We ran DFT-PBEsol on Pb5S2SeTe2 in I4mm (at 1.5 GPa) (remark: doubtful: the gap is so narrow that the bands may be inverted) and found that its hole mass (harmonic mean over directions) is 0.151 m_e. When TaBiSr$_{2}$O$_{6}$ in Amm2, No. 38 is calculated with DFT-PBEsol (remark: doubtful), the hole mass (harmonic mean over directions) is 2.141 m_e. When C$_{4}$Cl$_{4}$S$_{3}$ in P$\bar{1}$, No. 2 (external pressure of 3 GPa) is calculated with r2SCAN+D3(BJ), the hole mass (harmonic mean over directions) is 3.184 m_e. When CaO in Pm-3m is calculated with revTPSS, the hole mass (harmonic mean over directions) is 0.718 m_e. We ran r2SCAN+rVV10 on calcium bromide in R$\bar{3}$m, No. 166 and found that its hole mass (harmonic mean over directions) is 0.969 m_e. We ran DFT-r2SCAN on BaSi$_{7}$P$_{10}$ in P1, No. 1 (+1.6% equibiaxial strain in (001)) (remark: doubtful) and found that its hole mass (harmonic mean over directions) is 1.400 m_e. We ran vdW-DF3-opt1 on C$_{4}$H$_{3}$F$_{2}$N in Pbca, No. 61 (external pressure of 3 GPa) and found that its hole mass (harmonic mean over directions) is 1.740 m_e. We ran N12 on Cd4MnS4Se in I-4 (spins ferromagnetic) and found that its hole mass (harmonic mean over directions) is 0.342 m_e and its largest spin moment on one atom is 4.192 μB. We ran optB88-vdW on CsPo in Pbam, No. 55 (+2% equibiaxial strain in (001)) and found that its hole mass (harmonic mean over directions) is 0.618 m_e. When C$_{8}$H$_{8}$ClNO$_{6}$ in P$\bar{1}$, No. 2 (external pressure of 2 GPa) is calculated with DFT (LDA) (remark: doubtful), the hole mass (harmonic mean over directions) is 5.359 m_e. When TaAg$_{2}$LiSe$_{4}$ in P$\bar{4}$2m, No. 111 is calculated with MS-B86bl (remark: doubtful), the hole mass (harmonic mean over directions) is 0.715 m_e. We ran DFT-r2SCAN on ZnHfO3 in R-3 (remark: doubtful) and found that its hole mass (harmonic mean over directions) is 1.621 m_e.